DFT results

zinc-blende gallium arsenide, arsenic self-interstitial, charge 0, spin 1/2, about Cs symmetry, nucleus: As with 4 Ga at 2.42 to 2.46 Å, 4.03 Å from the atom with the most spin, mean of 2 alike by HSE06 hybrid DFT (remark: the isotropic part lacks core polarization; in a test radical the isotropic part was over 25% off the all-electron value) → principal ⁷⁵As hyperfine value (smallest in size) 28.9 MHz, principal ⁷⁵As hyperfine value (middle in size) 29.0 MHz, principal ⁷⁵As hyperfine value (largest in size) 39.7 MHz